Crystal & Case & Theory & Binding energy (positive if they attract) (C_Al(+2) + Ca_Al(+1) → C_Al–Ca_Al(+3)) [eV] & Binding energy (positive if they attract) (C_Al(+1) + Ca_Al(0) → C_Al–Ca_Al(+1)) [eV] & Binding energy (positive if they attract) (C_Al(+1) + Ca_Al(-1) → C_Al–Ca_Al(0)) [eV] & Binding energy (positive if they attract) (C_Al(0) + Ca_Al(-1) → C_Al–Ca_Al(-1)) [eV] & Binding energy (positive if they attract) (C_Al(-1) + Ca_Al(-1) → C_Al–Ca_Al(-2)) [eV] \\
\hline
corundum (alumina) & Ca–C complex (Ca$_{Al}$–C$_{Al}$) & r2SCAN meta-GGA & 0.59 & 1.08 & 1.14 & 0.60 & 0.35 \\